reduced-density amorphous InGaZnO4 (ρ = 5.24 g cm⁻³), In atom (neighbours O at 2.12, 2.13, 2.14, 2.17 and 2.20 Å; nearest metal In at 3.23 Å; 3.73 Å from the defect) at an O vacancy (charge +1; the missing O was bonded to 2 Ga and 1 Zn; nearest metals Ga at 1.8 Å, Zn at 2.1 Å, Ga at 2.5 Å, In at 3.4 Å and In at 3.7 Å) by LAK on r2SCAN geometries (remark: a learned potential made the glass; this form is never the stable one in HSE06) -> net s spin on the atom (in its PAW sphere) 0.001 electrons, net p spin on the atom (in its PAW sphere) 0.000 electrons, net d spin on the atom (in its PAW sphere) 0.000 electrons